Calculated properties

HfRh5Zn2 (I4/mmm, #139) | r²SCAN | unscreened plasma frequency: 4.04 eV | rms Fermi velocity ⟨v_F²⟩^(1/2): 4.48 ×10⁵ m/s | resistivity–mean free path product (ρλ): 14.4 ×10⁻¹⁶ Ω m² | ħω_p,min: 3.57 eV | largest principal plasma frequency: 4.26 eV | product of resistivity and electron mean free path along the most favourable axis: 13.6 ×10⁻¹⁶ Ω m²
MnCu4In (P63mc) | r²SCAN | unscreened plasma frequency: 4.69 eV | rms Fermi velocity ⟨v_F²⟩^(1/2): 6.57 ×10⁵ m/s | resistivity–mean free path product (ρλ): 17.4 ×10⁻¹⁶ Ω m² | ħω_p,min: 3.69 eV | largest principal plasma frequency: 5.11 eV | product of resistivity and electron mean free path along the most favourable axis: 15.3 ×10⁻¹⁶ Ω m²
Zr2Rh5AlB2 (P4/mbm, #127) | r²SCAN | unscreened plasma frequency: 3.99 eV | rms Fermi velocity ⟨v_F²⟩^(1/2): 4.74 ×10⁵ m/s | resistivity–mean free path product (ρλ): 15.4 ×10⁻¹⁶ Ω m² | ħω_p,min: 1.88 eV | largest principal plasma frequency: 6.38 eV | product of resistivity and electron mean free path along the most favourable axis: 6.43 ×10⁻¹⁶ Ω m²
Nd4MgIr (F-43m, #216) | r²SCAN | unscreened plasma frequency: 1.72 eV | rms Fermi velocity ⟨v_F²⟩^(1/2): 2.05 ×10⁵ m/s | resistivity–mean free path product (ρλ): 37.1 ×10⁻¹⁶ Ω m²
Y4Bi2PTe (P2/m, #10) | r²SCAN+rVV10 | unscreened plasma frequency: 3.40 eV | rms Fermi velocity ⟨v_F²⟩^(1/2): 6.87 ×10⁵ m/s | resistivity–mean free path product (ρλ): 29.5 ×10⁻¹⁶ Ω m² | ħω_p,min: 3.28 eV | largest principal plasma frequency: 3.47 eV | product of resistivity and electron mean free path along the most favourable axis: 28.5 ×10⁻¹⁶ Ω m²
CaInBi4 (Cmcm) | r²SCAN+rVV10 | unscreened plasma frequency: 5.51 eV | rms Fermi velocity ⟨v_F²⟩^(1/2): 8.21 ×10⁵ m/s | resistivity–mean free path product (ρλ): 14.6 ×10⁻¹⁶ Ω m² | ħω_p,min: 5.04 eV | largest principal plasma frequency: 5.94 eV | product of resistivity and electron mean free path along the most favourable axis: 12.5 ×10⁻¹⁶ Ω m²
La3Al2Sn4 (C2/m) | r²SCAN | unscreened plasma frequency: 2.89 eV | rms Fermi velocity ⟨v_F²⟩^(1/2): 4.23 ×10⁵ m/s | resistivity–mean free path product (ρλ): 26.4 ×10⁻¹⁶ Ω m² | ħω_p,min: 2.66 eV | largest principal plasma frequency: 3.10 eV | product of resistivity and electron mean free path along the most favourable axis: 23.3 ×10⁻¹⁶ Ω m²
Ca12As5N2 (C2/m, #12) | r²SCAN+rVV10 | unscreened plasma frequency: 1.06 eV | rms Fermi velocity ⟨v_F²⟩^(1/2): 1.92 ×10⁵ m/s | resistivity–mean free path product (ρλ): 95.5 ×10⁻¹⁶ Ω m² | ħω_p,min: 0.77 eV | largest principal plasma frequency: 1.32 eV | product of resistivity and electron mean free path along the most favourable axis: 59.3 ×10⁻¹⁶ Ω m²